Calculated properties

Crystal  Space group  Theory  Bulk modulus B [GPa]
Th2TiO6  P212121  r2SCAN+U  158